Simulation summary

- Ba₃Al₂Ge₂ (barium aluminum germanide) in Immm, #71, r2SCAN structure, axes a < b < c: r²SCAN + SOC + Boltzmann transport with a constant mean free path (remark: the same calculation in r2SCAN missed its lab check; so anisotropic that a polycrystal's value can lie far from the mean) apparent carrier conc. n_Hall at 295 K (from magnitude of avg. R_H) 1.85 ×10²² cm⁻³, ratio of Hall mobility to mean free path (in nm) at 295 K 0.750 cm2/V·s
- Cu5As2 in Ibam, r2SCAN structure, axes c < a < b: r²SCAN + Boltzmann transport with a constant mean free path (remark: this method missed its lab check; the bands' parts of the mean Hall coefficient nearly cancel, so unequal scattering could change even its sign) apparent carrier conc. n_Hall at 295 K (from magnitude of avg. R_H) 6.01 ×10²² cm⁻³, ratio of Hall mobility to mean free path (in nm) at 295 K 0.743 cm2/V·s
- Sc-Au compound ScAu₄ in I4/m, #87, r2SCAN structure: HSE06 + Boltzmann transport with a constant mean free path (remark: the same calculation in r2SCAN missed its lab check) apparent carrier conc. n_Hall at 295 K (from magnitude of avg. R_H) 2.47 ×10²² cm⁻³, ratio of Hall mobility to mean free path (in nm) at 295 K 1.53 cm2/V·s
- LiGe (lithium germanide) in I4₁/amd, #141, r2SCAN structure: r²SCAN + Boltzmann transport with a constant mean free path (remark: this method missed its lab check) apparent carrier conc. n_Hall at 295 K (from magnitude of avg. R_H) 1.49 ×10²² cm⁻³, ratio of Hall mobility to mean free path (in nm) at 295 K 2.29 cm2/V·s
- 9R Li in R-3m, r2SCAN structure: PBEsol + Boltzmann transport with a constant mean free path (remark: the same calculation in r2SCAN missed its lab check) apparent carrier conc. n_Hall at 295 K (from magnitude of avg. R_H) 6.11 ×10²² cm⁻³, ratio of Hall mobility to mean free path (in nm) at 295 K 1.04 cm2/V·s
- TiSb₂ (titanium antimonide) in I4/mcm, #140, r2SCAN structure: r²SCAN + SOC + Boltzmann transport with a constant mean free path (remark: the same calculation in r2SCAN missed its lab check) apparent carrier conc. n_Hall at 295 K (from magnitude of avg. R_H) 0.180 ×10²² cm⁻³, ratio of Hall mobility to mean free path (in nm) at 295 K 4.80 cm2/V·s
- Sr-Hg compound SrHg₃ in P6₃/mmc, #194, r2SCAN structure: PBEsol + Boltzmann transport with a constant mean free path (remark: the same calculation in r2SCAN missed its lab check) apparent carrier conc. n_Hall at 295 K (from magnitude of avg. R_H) 3.70 ×10²² cm⁻³, ratio of Hall mobility to mean free path (in nm) at 295 K 1.22 cm2/V·s
- V₈N (vanadium nitride) in P4₂/mnm, #136, r2SCAN structure: LAK + Boltzmann transport with a constant mean free path (remark: the same calculation in r2SCAN missed its lab check; so anisotropic that a polycrystal's value can lie far from the mean) apparent carrier conc. n_Hall at 295 K (from magnitude of avg. R_H) 3.46 ×10²² cm⁻³, ratio of Hall mobility to mean free path (in nm) at 295 K 1.86 cm2/V·s
- PdSn in Pnma, r2SCAN structure, axes b < a < c: HSE06 + Boltzmann transport with a constant mean free path (remark: the same calculation in r2SCAN missed its lab check) apparent carrier conc. n_Hall at 295 K (from magnitude of avg. R_H) 3.92 ×10²² cm⁻³, ratio of Hall mobility to mean free path (in nm) at 295 K 0.962 cm2/V·s
- La-Pd-Pb compound LaPdPb in P6̄2m, #189, r2SCAN structure: r²SCAN + Boltzmann transport with a constant mean free path (remark: this method missed its lab check; the bands' parts of the mean Hall coefficient nearly cancel, so unequal scattering could change even its sign; so anisotropic that a polycrystal's value can lie far from the mean) apparent carrier conc. n_Hall at 295 K (from magnitude of avg. R_H) 1.17 ×10²² cm⁻³, ratio of Hall mobility to mean free path (in nm) at 295 K 1.29 cm2/V·s
- MnP-type MoAs in Pnma, r2SCAN structure, axes b < a < c: HSE06 + Boltzmann transport with a constant mean free path (remark: the same calculation in r2SCAN missed its lab check) apparent carrier conc. n_Hall at 295 K (from magnitude of avg. R_H) 1.64 ×10²² cm⁻³, ratio of Hall mobility to mean free path (in nm) at 295 K 1.81 cm2/V·s
- Sr₂Rh₅B₄ (strontium rhodium boride) in Fmmm, #69, r2SCAN structure, axes a < b < c: HSE06 + Boltzmann transport with a constant mean free path (remark: the same calculation in r2SCAN missed its lab check) apparent carrier conc. n_Hall at 295 K (from magnitude of avg. R_H) 1.32 ×10²² cm⁻³, ratio of Hall mobility to mean free path (in nm) at 295 K 2.26 cm2/V·s